{"formula": "monoclinic HfO2", "case": "V_O, charge +1, spin 1/2, on the O site with 3 Hf at a mean 2.08 Å, about C1 symmetry, nucleus: Hf with 6 O at 2.03 to 2.22 Å, with the most spin", "xc": "DD-PBE0 on HSE06 geometries", "net spin on the atom (in its Voronoi cell) [electrons]": 0.255}
{"formula": "Al atom dissolved interstitially in amorphous GeO2", "case": "total charge +2, E_F halfway between the band edges, sample mean over cells with the metal at each cell's lowest-energy site", "xc": "PBEsol on r2SCAN geometries", "remark": "not checked against measurements; a learned potential made the glass", "solution energy (against bulk Al) [eV]": -2.65, "solution energy (against a free Al atom) [eV]": -6.46}
{"formula": "Ge-I", "case": "W_Ge", "xc": "r²SCAN", "distance from the W atom to its nearest neighbour, Ge (charge 0) [Å]": 2.48, "displacement of the W atom from the lattice site (charge 0) [Å]": 0.09}
{"formula": "an isolated pair of neutral Be and Xe atoms", "case": "lowest electronic state found, relative to the separate atoms", "xc": "scalar-relativistic ωB97M-V", "remark": "not checked against measurements", "interaction energy (1.5 Å apart) [eV]": 10.95, "interaction energy (1.6 Å apart) [eV]": 7.951, "interaction energy (1.8 Å apart) [eV]": 4.429, "interaction energy (2 Å apart) [eV]": 2.657, "interaction energy (2.2 Å apart) [eV]": 1.668, "interaction energy (2.4 Å apart) [eV]": 1.058}
{"formula": "surface decomposition of SiFI3* to SiFI2* + I* on the Si termination of NiSi2(111)", "xc": "RPBE//rev-vdW-DF2", "remark": "not checked against measurements", "reaction energy (each species adsorbed separately) [eV]": -1.10}
{"formula": "amorphous phase of ZrO2", "case": "one He atom", "xc": "r2SCAN on r2SCAN+rVV10 geometries", "remark": "not checked against measurements; a learned potential made the glass", "barrier to permeation (highest point of the easiest path through the glass, relative to the free gas, median over 5 cells) [eV]": 2.02, "barrier to diffusion (highest point of the easiest path through the glass, relative to the lowest site, median over 5 cells) [eV]": 1.76}
{"formula": "adlayer of WCp on W(110)", "case": "periodic surface cell of 1.78 square nanometres", "xc": "rev-vdW-DF2", "remark": "not checked against measurements", "mean formation energy per adsorbate (5.1 per nm², against W(s), CH4(g) and H2(g)) [eV]": 5.35}
{"formula": "Rh(C2H5)F2* dissociation into RhF2* and C2H5* on the Al/Rh-terminated RhAl(110) surface", "xc": "harmonic transition-state theory on RPBE//rev-vdW-DF2", "log10 of the forward rate constant in s⁻¹ (200 °C)": -2.7, "log10 of the forward rate constant in s⁻¹ (300 °C)": -0.1, "log10 of the forward rate constant in s⁻¹ (400 °C)": 1.7, "log10 of the backward rate constant in s⁻¹ (300 °C, per site at unit coverages)": 4.5}
{"formula": "AlCl3 adsorbed on GaN(0001), with H on three in four of the top Ga atoms", "case": "non-dissociative adsorption, θ = 0.95 nm⁻²", "xc": "ωB97M-V//r2SCAN+rVV10", "remark": "not checked against measurements; partly dissociated, with a bond stretched by over 18%; the slab has an unscreened polarization field; a bond of the surface opens", "adsorption energy (against half a free Al2Cl6 molecule) [eV]": -1.61}
{"formula": "gas-phase ligand-exchange reaction RhCl(PF3)2 + Al(CH3)3 → Rh(CH3)(PF3)2 + Al(CH3)2Cl", "xc": "ωB97M-V//ωB97X-D3(BJ)", "remark": "not checked against measurements", "reaction enthalpy at 298 K [kJ/mol]": -44.4, "Gibbs energy of reaction at 100 °C and 1 bar [kJ/mol]": -48.3, "Gibbs energy of reaction at 200 °C and 1 bar [kJ/mol]": -49.8, "Gibbs energy of reaction at 300 °C and 1 bar [kJ/mol]": -51.4, "Gibbs energy of reaction at 400 °C and 1 bar [kJ/mol]": -53.1}
{"formula": "low (α) cristobalite SiO2(101) with 4.9 nm⁻² single silanols, after F substitution of 0.6 nm⁻² OH", "case": "reaction OH(surface) + 1/2 F2(g) → F(surface) + 1/2 O2(g) + 1/2 H2(g), in-plane supercell area: 1.63 nm2", "xc": "r2SCAN+rVV10", "remark": "not checked against measurements", "mean reaction energy (from zero up to this coverage) [eV]": -0.68}
{"formula": "alpha-Al2O3", "case": "Al_i, charge -2, spin 1/2, about C3 symmetry, nucleus: Al with 3 O at 1.89 Å, part of the defect and with the most spin", "xc": "PBEsol on HSE06 geometries", "remark": "the state is in doubt", "quadrupole coupling eQVzz/h of ²⁷Al [MHz]": -27.0, "net spin on the atom (in its Voronoi cell) [electrons]": 0.314}
{"formula": "glassy phosphosilicate network of composition Si32P4O74 with 0.125 P atoms per Si", "case": "reaction P=O + HF → P(F)-OH of one molecule with one P=O bond, at a 1.45 Å bond chosen as representative, where the P under attack has four O neighbors at 1.45, 1.57, 1.57 and 1.58 Å and the O of the double bond is bonded to 1 P", "xc": "r2SCAN+rVV10", "remark": "the glass is a bond-switching model", "zero-point correction to the energy of the molecule beside the bond before it reacts (relative to the free gas and the empty glass) [eV]": 0.08, "zero-point correction to the transition-state energy (relative to the free gas and the empty glass) [eV]": 0.04, "zero-point correction to the reaction energy (from the free gas and the empty glass) [eV]": 0.13}
{"formula": "reaction of [Zn(H2O)6]²⁺ with CH4N2S in water to give [Zn(CH4N2S)(H2O)5]²⁺ and H2O", "case": "ligand, in any protonation state: thiourea", "xc": "PBE0-D3(BJ)/SMD//B3LYP-D4 with no outer waters", "remark": "the same calculation in ωB97M-V/SMD missed its lab check; the method's mean absolute error on like measurements is 8.8 log units", "log10 of the binding constant at 25 °C": 0.5}
{"formula": "ionizing electron–Ru(CO)2(NH3) collision producing Ru(CO)2 + NH3⁺ + 2e in the gas phase", "xc": "B2GP-PLYP-D3(BJ)//ωB97X-D3(BJ)", "remark": "not checked against measurements", "thermochemical threshold energy at 0 K [eV]": 11.60}
{"formula": "amorphous ternary oxide containing indium and gallium in a mole ratio of 1 to 2", "case": "Ga atom (with a share of the trapped electrons; neighbours O at 1.87, 1.89 and 1.93 Å; nearest metal In at 2.69 Å; 4.56 Å from the defect) at interstitial H (charge -1; as a hydroxyl; nearest metals Ga at 2.5 Å, In at 2.6 Å, Ga at 2.6 Å, In at 2.8 Å and Ga at 2.9 Å)", "xc": "r²SCAN", "remark": "not checked against measurements; a learned potential made the glass; metals trap two of the electrons, and in HSE06 such forms are almost never as stable as charge +1; includes a lasting rearrangement of the glass; without the cell's charged background, about 0.2 eV higher per unit of positive charge; with the core hole its sign may differ", "initial-state Ga 1s binding-energy shift (relative to its element's mean in the defect-free film) [eV]": 0.22, "initial-state Ga 1s binding-energy shift (relative to the same atom without the defect) [eV]": 0.38}
{"formula": "free film of rock salt (Fm-3m) AlN", "case": "bare, from bulk and surface energies alone", "xc": "one-shot HSE06 on r2SCAN+rVV10 orbitals and geometries", "remark": "the same calculation in r2SCAN+rVV10 missed its lab check; rough under about 2 nm", "thickness below which it is more stable than the wurtzite (P63mc) phase (at that phase's density) [nm]": 0.72}
{"formula": "O₂Si≡Si• centre near the SiO2/Si(110) interface", "case": "1.4 Å into the amorphous SiO2 from interface 1, total charge 0, reaction: Si• + H2O → Si-OH + H", "xc": "HSE", "remark": "one path at one site in one model; the released atom ends up bonded, not free; an end point may not be fully relaxed; the path dips below its start; not checked against measurements", "energy of the initial state relative to the neutral dangling bond alone and H2O in the gas [eV]": -0.10}
{"formula": "Pca2_1 Hf0.5Zr0.5O2(111) ferroelectric capacitor with Al(111) electrodes under short-circuit boundary conditions", "case": "abrupt monodomain MFM stack, ordered alloy of 6 cation layers, fcc Al strained to the ferroelectric's lattice, P with respect to cubic fluorite, layers numbered from tail to head of P", "xc": "r2SCAN+rVV10", "remark": "not checked against measurements", "density of states at the Fermi level in cation plane 1 [per eV per cation]": 0.061, "density of states at the Fermi level in cation plane 2 [per eV per cation]": 0.0037, "density of states at the Fermi level in cation plane 3 [per eV per cation]": 0.00030, "density of states at the Fermi level in cation plane 4 [per eV per cation]": 0.00057, "density of states at the Fermi level in cation plane 5 [per eV per cation]": 0.0099, "density of states at the Fermi level in cation plane 6 [per eV per cation]": 0.17}
{"formula": "MgCp2 adsorbed on a free monolayer of MoS2", "case": "non-dissociative adsorption, θ = 0.72 nm⁻²", "xc": "rev-vdW-DF2//r2SCAN+rVV10", "remark": "not checked against measurements", "adsorption energy (negative if bound) [eV]": -0.50}
{"formula": "polar orthorhombic Pca2₁ ZrO2 with Al on an Zr site paired with a vacant O site at the 180° domain wall on (100)", "case": "with the tetragonal pattern reversed and the polar layers in register, charge +1, defect at (0, 0, 0) and (0.25, -0.25, 0.25) of the non-polar parent's cell, 3-fold O site, one defect per 51 Å² of wall, wall moving with oxygen crossing the cation plane", "xc": "HSE06 on r2SCAN+rVV10 geometries", "remark": "not checked against measurements; the defect changes its form as the wall passes; a layer can be half reversed, so the wall's places are only nominal; uncorrected for its images' field, which can attract the wall", "highest overall climb for the wall to pass the defect (easier direction) [eV]": 1.200, "highest overall climb for the wall to pass the defect (harder direction) [eV]": 1.425}
{"formula": "isolated neutral Ba–Bi atom pair", "case": "lowest state found, referenced to the free atoms", "xc": "scalar-relativistic LDA", "remark": "not checked against measurements; lacks spin-orbit coupling, which matters here", "interaction energy (1.2 Å apart) [eV]": 175.9, "interaction energy (1.3 Å apart) [eV]": 121.2, "interaction energy (1.4 Å apart) [eV]": 84.44, "interaction energy (1.5 Å apart) [eV]": 59.04, "interaction energy (1.6 Å apart) [eV]": 41.05, "interaction energy (1.8 Å apart) [eV]": 19.29}
{"formula": "interstitial N2 molecule in amorphous In-Ga-Zn oxide (In:Ga:Zn = 2:1:1)", "case": "charge: 0, species: N2 molecule, metal–N bonds: none", "xc": "r²SCAN", "remark": "a learned potential made the glass", "N-N bond length [Å]": 1.097, "highest harmonic wavenumber of the defect's atoms, with the host held [cm-1]": 2351, "mean Bader charge of that N [e]": -0.04}
{"formula": "beta-Si3N4", "sg": "P63/m", "case": "Ta_Si, charge 0, spin 1/2, about Cs symmetry, nucleus: Si with 4 N at 1.73 to 1.74 Å, 4.59 Å from the atom with the most spin", "xc": "HSE", "remark": "the isotropic part lacks core polarization", "principal ²⁹Si hyperfine value (smallest in size) [MHz]": -18.0, "principal ²⁹Si hyperfine value (middle in size) [MHz]": -18.1, "principal ²⁹Si hyperfine value (largest in size) [MHz]": -22.0}
{"formula": "Al atom dissolved interstitially in amorphous W36Si14N50", "case": "relaxed from the largest voids, site-averaged", "xc": "RPBE on r2SCAN geometries", "remark": "the same calculation in r2SCAN missed its lab check; a learned potential made the glass; the glass settled further at some sites; single hops understate the barrier to diffusion", "barrier of the easiest single hop [eV]": 1.20, "solution energy at the easiest hop's saddle (against bulk Al) [eV]": 0.45}
{"formula": "an intermediate of the gas-phase addition MoOCl3 + BH3 → MoH(BH2O)Cl3", "case": "doublet, with both the old and the new bonds", "xc": "PW6B95-D3(BJ)//ωB97X-D3(BJ)", "remark": "not checked against measurements", "enthalpy at 298 K relative to the separated reactants [kJ/mol]": -84.0}
{"formula": "gaseous NbOCl2", "case": "name: dichlorooxoniobium", "xc": "ωB97M-V without VV10//ωB97X-D3(BJ)", "remark": "not checked against measurements", "mean static electronic polarizability [Å³]": 10.4}
{"formula": "the gas-phase ligand exchange Hf(CH3O)4 + Si2H6 → HfH(CH3O)3 + CH3OSiH2SiH3", "xc": "PW6B95-D3(BJ)//ωB97X-D3(BJ)", "remark": "not checked against measurements", "reaction enthalpy at 298 K [kJ/mol]": 82.9}
{"formula": "TaN", "sg": "P-6m2", "case": "WC structure, uniaxial tensile stress along [2-1-10] superimposed on a constant 8 GPa hydrostatic pressure, stress and strain measured from the pressurized state", "xc": "r²SCAN", "remark": "not checked against measurements", "ideal tensile strength (first peak of the true stress) [GPa]": 70.9, "engineering tensile strain at the peak stress [%]": 22.5}
{"formula": "adsorbate-free Ru (0001) facet", "case": "N atom (bonded to H and 2 C, and to Ru of the surface) of intact adsorbed HNMe2, 0.99 nm⁻² coverage", "xc": "RPBE ΔSCF on r2SCAN+rVV10 geometries", "remark": "not checked against measurements", "core-level N 1s binding-energy shift (relative to N bonded to H and 2 C in gaseous HNMe2, after adding the adsorbate-free surface's work function) [eV]": -0.06}
{"formula": "HfZrO4", "sg": "Pc", "case": "Sr on Hf's site next to interstitial H, polar orthorhombic phase, Hf and Zr in alternate (001) planes, charge -1, C1 symmetry, atom: the defect's H, with 1 O, 1 Zr and 1 Hf as neighbours", "xc": "r²SCAN", "single-atom (Einstein) wavenumber (stiffest axis, with all other atoms held) [cm-1]": 3512, "single-atom (Einstein) wavenumber (middle axis, with all other atoms held) [cm-1]": 937, "single-atom (Einstein) wavenumber (softest axis, with all other atoms held) [cm-1]": 634}
{"formula": "MoP", "sg": "P-6m2", "case": "free-standing 1.75 nm thick (0001) film, 11 atomic layers, both faces Mo-terminated, 300 K, current along [1-100]", "xc": "PBEsol + non-self-consistent spin-orbit coupling on rescaled r2SCAN geometries", "remark": "not checked against measurements", "ballistic conductance per width [G₀/nm]": 13.9, "ballistic conductance per cross-sectional area [×10¹⁵ S/m²]": 0.621, "ratio to the bulk's ballistic conductance per area": 1.00, "ratio to the bulk's conductivity (at the same constant relaxation time)": 0.618}